DFT results

Calculations on Co7Fe [Imm2] with DFT-PBEsol yield a DOS spin polarization near EF of -53.06 % and a largest atomic spin magnetic moment of 2.418 μ_B.